Computed values

| Compound | Space group | Case | Theory | Density of states within about 0.4 eV of the Fermi level [states/eV per atom] |
|---|---|---|---|---|
| Ca4Pt4ZnCd | Pmmm | 1 + 1 superlattice | TM | 0.394 |